DFT results

crystal  system  functional  remark  C_Q(¹⁷O) [MHz]
a-InGaZnO4 obtained at a quenching rate of 3 K ps⁻¹  O atom (bonded to 1 In, 1 Ga and 1 Zn; 3.13 Å from the defect) at an O vacancy (charge +2; the missing O was bonded to 1 In and 2 Ga; nearest metals Ga at 2.2 Å, In at 2.5 Å, Ga at 2.7 Å, Ga at 3.2 Å and In at 3.7 Å)  LAK on r2SCAN geometries  such values missed their lab check; a learned potential made the glass; includes a lasting rearrangement of the glass  5.81